Simulation summary

Co4SiP [No. 123] by DFT-r2SCAN -> formation energy -0.25 eV/atom
YbTaO2N [No. 62] by DFT-r2SCAN -> formation energy -2.64 eV/atom
CaAl2Ge2 [No. 164] by DFT-r2SCAN -> formation energy -0.48 eV/atom
TiGeSb [No. 129] by DFT-PBE -> formation energy -0.43 eV/atom